Simulation summary

Task: estimate the PBEsol result for a neutral Te vacancy (next to 3 Mn) in a sheet of MnBi2Te4 (28-atom cell, from the pure elements).
Answer: formation enthalpy 2.23 eV

Q: What does PET-MAD-S 1.6 (machine-learned potential) give for a neutral P interstitial in tin triphosphide [R-3m] (supercell of 32 atoms, under phosphorus-rich conditions)?
A: The formation enthalpy is 2.26 eV.

Task: estimate the PET-OMat-S (machine-learned potential) result for a neutral missing Si atom in fluorite-type cobalt disilicide (supercell of 24 atoms, under cobalt-rich conditions).
Answer: formation enthalpy 1.44 eV

Q: What does MACE-MPA-0+D3(BJ) (machine-learned potential) give for a neutral Sn vacancy in HfSnPtSe6 [P3m1] (36-atom cell, from the pure elements)?
A: The formation enthalpy is 3.68 eV.

Q: What does PBEsol give for a neutral Al-on-Sb antisite (next to 4 Ga) in Ga2Al3As3Sb2 [P1] (30-atom supercell, elemental reference states)?
A: The formation enthalpy is 1.43 eV.

Q: What does RPBE give for a neutral missing O atom (next to 1 Hf and 2 Zr) in Hf2ZrTiO8 [Pm] (24-atom supercell, elemental reference states) (remark: doubtful: it includes the strain energy of another functional's geometry)?
A: The formation enthalpy is 5.24 eV.

Q: What does PBE give for a neutral Se-on-Zn antisite (site 5 of 5) in CdZn5S4Se2 [P3m1] (36-atom supercell, elemental reference states)?
A: The formation enthalpy is 3.43 eV.

Task: estimate the SevenNet-l3i5+D3(BJ) (machine-learned potential) result for a neutral O vacancy (site 5 of 6) in MgZnO2 [Cm] (24-atom cell, from the pure elements).
Answer: formation enthalpy 4.66 eV

Task: estimate the LDA result for a neutral Ge-on-Pb antisite in PbGe [F-43m] (32-atom cell, Pb-rich).
Answer: formation enthalpy -0.61 eV

Task: estimate the PBEsol result for a neutral missing In atom (site 1 of 3) in In3AlPAs3 [P3m1] (32-atom supercell, elemental reference states) (remark: doubtful).
Answer: formation enthalpy 3.03 eV

Q: What does PBEsol give for a neutral As vacancy in CoCdAs [P4/nmm] (24-atom cell, from the pure elements)?
A: The formation enthalpy is 1.49 eV.

Task: estimate the PBE result for a neutral O vacancy (4-fold site) in monoclinic ZrO2 [P21/c] (24-atom cell, O-rich).
Answer: formation enthalpy 5.95 eV

Task: estimate the PBE result for neutral interstitial H in Au2Cu [P-3m1] (supercell of 27 atoms, under gold-rich conditions).
Answer: formation enthalpy 0.51 eV

Q: What does r2SCAN give for a neutral missing S atom (next to 1 Mo and 2 Ta) in a sheet of TaWMoS6 (27-atom supercell, elemental reference states)?
A: The formation enthalpy is 3.28 eV.

Q: What does r2SCAN give for a neutral Fe-on-Ni antisite (next to 8 Ni and 4 Pt) in FePtNi6 [P4/mmm] (32-atom supercell, elemental reference states) (remark: doubtful: it includes the strain energy of another functional's geometry)?
A: The formation enthalpy is -0.29 eV.

Task: estimate the PBEsol result for a neutral Sb vacancy (site 4 of 6) in InAl2Sb3 [P3m1] (36-atom cell, from the pure elements) (remark: doubtful).
Answer: formation enthalpy 1.88 eV